At the r²SCAN level, W₂IrRh in Pmma, #51 (1/1 superlattice) shows a Rh–neighbour distance averaged over the 12 closest atoms of 2.761 angstrom.